{"formula": "ScGeSbTe4", "sg": "R3m", "case": "biaxially strained by +1.5% in the (0001) plane", "xc": "r2SCAN+SOC", "density of states N(E) averaged over approximately E_F ± 0.2 eV [states/eV per atom]": 0.050}